Simulation summary

According to HSEsol, a 2D sheet of Sn2Ge2P2IBr (remark: doubtful: it includes the strain energy of another functional's geometry) has a mixing enthalpy ΔH_mix with respect to SnGePI and SnGePBr in the same 2D structure of 1.277 meV atom⁻¹.